Simulation summary

The reaction O-AlEt2* + O3 → O-AlEt(CH2CH2-OOOH)* (oxidant's insertion; following O-H* + AlEt3 → O-AlEt2* + C2H6; the grafted Al is bonded to one O and one OH of the surface) on low-cristobalite SiO₂(101) with 4.9 single silanol groups per square nanometre (in-plane supercell area 1.63 nm²) was studied in transition-state theory on HSE06-D3(BJ)//r2SCAN+rVV10 (remark: not checked against measurements; a higher saddle may lie on the way; a lower path may exist; a spin crossing wasn't calculated; a structure isn't fully relaxed; an electron probably moves on adsorption; its electronic state is in doubt; one determinant describes ozone poorly; the surface has already gained unpaired spins), where its log10 of the rate coefficient in s⁻¹ for crossing the barrier out of the adsorbed state at 100 °C equals 0.2, its log10 of the rate coefficient in s⁻¹ for crossing the barrier out of the adsorbed state at 200 °C equals 2.5, its log10 of the rate coefficient in s⁻¹ for crossing the barrier out of the adsorbed state at 300 °C equals 4.0 and its log10 of the rate coefficient in s⁻¹ for crossing the barrier out of the adsorbed state at 400 °C equals 5.1.